Simulation summary

atomic Cl adsorbed on N-terminated ε-TaN(10-11) by r2SCAN+rVV10//rev-vdW-DF2 (remark: the same calculation in rev-vdW-DF2 missed its lab check) => adsorption energy (negative if bound) -4.95 eV, formation energy (against HCl(g) and H2(g)) -2.68 eV